First-principles data

polar orthorhombic HfO$_{2}$ in Pca2$_{1}$, complex of an Y substitutional on Hf and H at an interstitial site, charge state -1, total spin 1/2, approximate point group C1 by hybrid DFT (HSE06) (remark: this charge is never the stable one; the electron may be partly the host's own) => total net spin on hydrogen atoms 0.47 electrons, total net spin on hafnium atoms 0.09 electrons, total net spin on oxygen atoms 0.45 electrons, total net spin on yttrium atoms 0.00 electrons
zircon-type ZrSiO$_{4}$, H at an interstitial site, charge state 0, total spin 1/2, approximate point group C1 by hybrid DFT (HSE06) (remark: this charge is never the stable one) => total net spin on hydrogen atoms 0.02 electrons, total net spin on oxygen atoms 0.21 electrons, total net spin on silicon atoms 0.02 electrons, total net spin on zirconium atoms 0.75 electrons
HfZrO$_{4}$ in Pc, complex of a Mg substitutional on Hf and H at an interstitial site, ferroelectric orthorhombic phase with alternating (001) planes of Hf and Zr, q = 0, S = 1/2, near-C1 symmetry by PBEsol on HSE06 geometries (remark: this charge is never the stable one) => total net spin on hydrogen atoms 0.00 electrons, total net spin on hafnium atoms -0.01 electrons, total net spin on magnesium atoms 0.00 electrons, total net spin on oxygen atoms 1.03 electrons, total net spin on zirconium atoms -0.02 electrons